DFT results

GGA-PBEsol gives GeNb2O7 (space group C2/c) a magnetization M of 0.00 μ_B/atom.
r²SCAN gives Mo2Tl3NaO8 (space group P-3m1) a magnetization M of 0.00 μ_B/atom.
r2SCAN+rVV10 predicts that NiBaSi (space group P4/nmm) has a V/N of 26.5 Å3/atom.
r2SCAN+U predicts that Ca2CrOsO6 (space group P21/m) has a magnetization M of 0.00 μ_B/atom.
r2SCAN+rVV10 predicts that Ti3Ag3I14 (space group P1) has a ΔE_f of -0.64 eV/atom.
r²SCAN predicts that GaCo4Mn2Sb (space group P4/mmm) has a ΔE_f of -0.20 eV/atom.
DD-r2SCANH with spin-orbit coupling predicts that Ta2CaBa3O9 (space group P-3m1) has a computed E_gap of 5.76 eV.
HSE predicts that RbLuHf2O6 (space group Pmc21) has a computed direct band gap of 6.00 eV.